DFT results

Gd2Ir12Sb7 (P-6) by PBE+U → lattice parameter a 10.57 Å, c 4.128 Å
tetragonal intermetallic Ti2AlCu (#99) by EAM (force field) → V/N 16.1 Å³/atom
hexagonal scandium manganese cobalt telluride Sc12MnCoTe4 (#189), external pressure of 6 GPa by DFT-PBEsol → DOS near EF (about ±0.4 eV) 0.973 states/eV per atom
hexagonal iridium nitride Ir2N (#194) by RPBE → DOS near EF (about ±0.2 eV) 0.936 states/eV per atom